DFT results

rev-vdW-DF2 run on tetragonal Au2CaSi2 (I4/mmm), neutral Ca-site vacancy, 25-atom host supercell, chemical potentials taken from the elemental phases (remark: doubtful: it includes the strain energy of another functional's geometry) finished: defect formation enthalpy ΔHf = 3.6 eV
hybrid DFT (HSE06) run on LiZnBO3 (P-1), neutral Li-on-Zn antisite (3-fold site), 48-atom cell, from the pure elements (remark: doubtful: it includes the strain energy of another functional's geometry) finished: defect formation enthalpy ΔHf = 1.7 eV
r2SCAN+rVV10 run on BeCd2Zn5Te8 (R3m), neutral Zn vacancy (site 5 of 5), 48-atom cell, from the pure elements finished: defect formation enthalpy ΔHf = 2.5 eV
PET-OMAD-S (machine-learned potential) run on tetragonal CuPd12Sb3 (P4/mmm), neutral antisite Cu on the Sb sublattice (site 1 of 2), 32-atom host supercell, chemical potentials taken from the elemental phases finished: defect formation enthalpy ΔHf = 1.2 eV
DFT-LDA run on BiSb3SeTe5, neutral Te-site vacancy (site 2 of 5) in a sheet, 20-atom host supercell, chemical potentials taken from the elemental phases (remark: doubtful: it includes the strain energy of another functional's geometry) finished: defect formation enthalpy ΔHf = 1.9 eV
DFT (r2SCAN) run on rock-salt lanthanum monoantimonide (Fm-3m), neutral Sb-site vacancy, 32-atom host supercell, Sb-rich regime finished: defect formation enthalpy ΔHf = 3.6 eV
MACE-MPA-0 (machine-learned potential) run on K3TiNb2O9 (P-3m1), neutral O vacancy (next to 1 Nb and 1 Ti), 30-atom cell, from the pure elements finished: defect formation enthalpy ΔHf = 0.1 eV
PET-OMat-S+D3(BJ) (machine-learned potential) run on orthorhombic PdCs2H2 (Pnnm), neutral Cs-site vacancy, 30-atom host supercell, chemical potentials taken from the elemental phases finished: defect formation enthalpy ΔHf = 1.8 eV